Calculated properties

| crystal | case | functional | remark | average bulk-referenced IP of the two surfaces [eV] |
|---|---|---|---|---|
| a free-standing (001) film of 12 cation layers cut from tetragonal (P42/nmc) Hf0.5Zr0.5O2 | indexed on a 3.6 × 3.6 × 5.2 Å cell, Hf and Zr in alternate planes, bare | r²SCAN+rVV10 | the same calculation in HSE06 missed its lab check; the k-mesh can miss a band edge | 8.30 |
| t-ZrO2 (101) slab in vacuum (P42/nmc, 5 cation layers) | hkl in the 3.6 × 3.6 × 5.2 Å cell setting, 2 H2O/45 Å² adsorbed on each face | one-shot HSE06 on r²SCAN+rVV10 orbitals and geometries | this method missed its lab check; sensitive to the arrangement of H; the k-mesh can miss a band edge | 7.69 |